First-principles data

[PET-OMAD, anharmonic (SCPH), static frequency at 300 K, on a structure that the potential relaxed and DFT didn't] Ga2Al4O9 (space group C2/m, No. 12), temperature: 300: static frequency of the lowest optical mode at Γ at 300 K by SCPH in a learned potential = 126 cm⁻¹